Relaxed structures from a DFT study of ScBr adsorbed on Sc/Si-terminated ScSi(010) (axes c < a < b)

They can include metastable forms and reference structures, such as a clean host or a free molecule. Learned potentials proposed many of the starting structures, and made any amorphous part.

A slab (BrSc33Si32, net moment 0.9 μB), relaxed in rev-vdW-DF2 with the first 32 atoms held:
66
Lattice="10.8048 0 0 -0.896 10.7675 0 0 0 22.5" pbc="T T F"
Sc 0.619 0.673 6
Sc 6.022 0.673 6
Sc 3.096 3.365 6
Sc 8.499 3.365 6
Sc 0.171 6.057 6
Sc 5.574 6.057 6
Sc 2.648 8.749 6
Sc 8.051 8.749 6
Si 3.321 0.673 6.562
Si 8.723 0.673 6.562
Si 0.395 3.365 6.562
Si 5.798 3.365 6.562
Si 2.873 6.057 6.562
Si 8.275 6.057 6.562
Si -0.053 8.749 6.562
Si 5.35 8.749 6.562
Si 4.559 2.019 8.182
Si 9.961 2.019 8.182
Si 1.634 4.711 8.182
Si 7.036 4.711 8.182
Si 4.111 7.403 8.182
Si 9.514 7.403 8.182
Si 1.186 10.095 8.182
Si 6.588 10.095 8.182
Sc 1.858 2.019 8.744
Sc 7.26 2.019 8.744
Sc 4.335 4.711 8.744
Sc 9.738 4.711 8.744
Sc 1.41 7.403 8.744
Sc 6.812 7.403 8.744
Sc 3.887 10.095 8.744
Sc 9.289 10.095 8.744
Sc 4.555 2.023 10.933
Sc 9.953 2.01 10.935
Sc 1.635 4.705 10.935
Sc 7.035 4.715 10.94
Sc 4.117 7.411 10.94
Sc 9.514 7.399 10.939
Sc 1.183 10.094 10.941
Sc 6.582 10.098 10.933
Si 1.85 2.016 11.511
Si 7.259 2.026 11.492
Si 4.333 4.717 11.509
Si 9.737 4.699 11.49
Si 1.417 7.404 11.481
Si 6.813 7.403 11.509
Si 3.881 10.098 11.493
Si 9.288 10.093 11.502
Si 0.618 0.661 13.148
Si 3.097 3.365 13.145
Si 8.485 3.369 13.142
Si 0.179 6.039 13.089
Si 8.043 8.76 13.147
Si 6.018 0.678 13.152
Si 5.577 6.061 13.166
Si 2.647 8.757 13.155
Sc 3.321 0.67 13.587
Sc 8.717 0.682 13.584
Sc 5.798 3.366 13.582
Sc 2.836 6.069 13.638
Sc 8.323 6.081 13.642
Sc -0.063 8.703 13.63
Sc 5.343 8.758 13.585
Sc 0.387 3.37 13.686
Sc 0.244 6.078 15.669
Br 0.274 3.577 16.408

A slab (BrSc33Si32), relaxed in rev-vdW-DF2 with the first 32 atoms held:
66
Lattice="10.8048 0 0 -0.896 10.7675 0 0 0 22.5" pbc="T T F"
Sc 0.619 0.673 6
Sc 6.022 0.673 6
Sc 3.096 3.365 6
Sc 8.499 3.365 6
Sc 0.171 6.057 6
Sc 5.574 6.057 6
Sc 2.648 8.749 6
Sc 8.051 8.749 6
Si 3.321 0.673 6.562
Si 8.723 0.673 6.562
Si 0.395 3.365 6.562
Si 5.798 3.365 6.562
Si 2.873 6.057 6.562
Si 8.275 6.057 6.562
Si -0.053 8.749 6.562
Si 5.35 8.749 6.562
Si 4.559 2.019 8.182
Si 9.961 2.019 8.182
Si 1.634 4.711 8.182
Si 7.036 4.711 8.182
Si 4.111 7.403 8.182
Si 9.514 7.403 8.182
Si 1.186 10.095 8.182
Si 6.588 10.095 8.182
Sc 1.858 2.019 8.744
Sc 7.26 2.019 8.744
Sc 4.335 4.711 8.744
Sc 9.738 4.711 8.744
Sc 1.41 7.403 8.744
Sc 6.812 7.403 8.744
Sc 3.887 10.095 8.744
Sc 9.289 10.095 8.744
Sc 4.564 2.015 10.926
Sc 9.96 2.018 10.94
Sc 1.631 4.713 10.949
Sc 7.03 4.711 10.941
Sc 4.112 7.404 10.941
Sc 9.514 7.403 10.94
Sc 1.185 10.101 10.941
Sc 6.584 10.099 10.929
Si 1.854 2.021 11.496
Si 7.268 2.025 11.494
Si 4.333 4.716 11.498
Si 9.729 4.703 11.487
Si 1.417 7.413 11.487
Si 6.807 7.405 11.507
Si 3.882 10.087 11.495
Si 9.287 10.1 11.507
Si 6.027 0.669 13.149
Si 3.127 3.336 13.098
Si 0.155 6.074 13.076
Si 0.62 0.7 13.161
Si 8.506 3.357 13.164
Si 5.548 6.054 13.161
Si 2.657 8.742 13.166
Si 8.044 8.755 13.153
Sc 3.33 0.668 13.579
Sc 8.722 0.677 13.584
Sc 5.804 3.357 13.579
Sc 8.276 6.054 13.629
Sc -0.05 8.747 13.628
Sc 5.347 8.75 13.584
Sc 0.43 3.427 13.675
Sc 2.816 6.019 13.675
Sc -0.162 6.37 15.645
Br 1.742 4.631 16.079
